Formula & Space group & Case & Method & Remark & Result \\
\hline
W24N47Br & P1 & (011) surface & r2SCAN & perhaps lowered by a distortion & surface energy 1.47 J/m2 \\
orthorhombic Y$_3$TaO$_7$ & Cmcm & - & r2SCAN & - & net magnetic moment 0.00 μB/atom \\
rhombohedral ThZnAsN & R$\bar{3}$m & - & r2SCAN & - & calculated band gap 0.96 eV \\
Ca3Mg5S8 & R-3m & - & r2SCAN & - & electronic permittivity by r2SCAN 4.87 \\
orthorhombic CsSrMnCrN$_4$ & Pbcm & - & r2SCAN & - & bulk modulus 53 GPa \\
monoclinic Bi$_2$Si$_2$O$_7$ & C2/m & - & PBEsol & - & volume 13.9 Å³/atom \\
Cr2ZrTe4 & P21/m & - & r2SCAN+rVV10, with faces that a learned potential relaxed and DFT didn't & - & formation energy of a 5 nm particle, from slabs that a learned potential relaxed and DFT didn't -0.532 eV per atom \\
monoclinic PdS$_2$ & C2/c & - & HSE06 & - & calculated least direct gap 1.43 eV \\
Eu2RuH6 & Fm-3m & (111) surface & r2SCAN+rVV10 & - & ionization energy 1.62 eV \\
In32Sn7TeS32 & R3 & - & HSEsol & - & calculated band gap 0.69 eV \\
orthorhombic Zr$_2$O$_3$Te & Pcca & - & r2SCAN+rVV10 & - & density 6.43 g/cm³; cohesive energy 6.92 eV/atom \\
orthorhombic Zr$_3$O & Imma & - & r2SCAN & - & net magnetic moment 0.00 μB/atom \\
Sc3Ni6Al2 & Im-3m & - & r2SCAN & - & net magnetic moment 0.00 μB/atom \\
orthorhombic Pt$_5$Ga$_3$ & Cmmm & (021) face & r2SCAN & perhaps lowered by a distortion & surface energy 1.37 J/m2 \\
cubic Pd$_{16}$Se$_7$ & I$\bar{4}$3m & - & PBEsol & - & volume 16.5 Å³/atom \\
monoclinic Pt$_4$Br$_7$F$_9$ & P2 & - & rev-vdW-DF2 & - & formation energy -0.88 eV/atom \\